Compound; Symmetry; Functional; Remark; Net moment [μB per atom]
Li2SrTiO4; I-42m; DFT-HSE06; -; 0.00
CsCdScS3; R3m; DFT-r2SCAN; -; 0.00
palmierite-type lead(II) orthovanadate; -; r2SCAN+U; -; 0.00
Hg2CoPd3Se6; P-3m1; DFT-r2SCAN; -; 0.00
rhenium(VI) fluoride (ReF6); I4/m; DFT-r2SCAN; the magnetic order is undecided; 0.14
Heusler Ni2ZnGe; -; DFT-r2SCAN; -; 0.00
SrEu2HgSe4; Cmmm; r2SCAN+rVV10; the magnetic order is undecided; 1.73
PbBiO2Cl; I4mm; r2SCAN+rVV10; -; 0.00
LaRh2Cu2B; Cmm2; DFT-r2SCAN; -; 0.00
Be(N3)2; I-42d; DFT-r2SCAN; -; 0.00
LiMn3O4; Immm; DFT-r2SCAN; -; 0.00
NaBeAsO4; Cc; DFT-r2SCAN; -; 0.00
MnF3; C2/m; PBE+U; -; 0.00
CaNi2Si3; I-4m2; DFT-r2SCAN; -; 0.00
K4H2Se; R-3m; r2SCAN+rVV10; -; 0.00
MnNiRuGa; F-43m; r2SCAN+rVV10; -; 1.03
CaEu3S4; Pm-3m; DFT-r2SCAN; -; 2.62
LiCdBO3; P-1; DFT-r2SCAN; -; 0.00
BaMgMnBi2; I-4m2; DFT-r2SCAN; -; 0.00
Ca2ScAl3; P63/mmc; DFT-r2SCAN; -; 0.08
Rb3Co3F14; P-1; r2SCAN+U; the magnetic order is undecided; 0.30
Tm8Rh3Ir5; Pm-3m; DFT-r2SCAN; 4f moments left out; 0.00
KBiP2Se6; P21; PBE+D3; -; 0.00
NaOs2O4; P-1; r2SCAN+rVV10; -; 0.00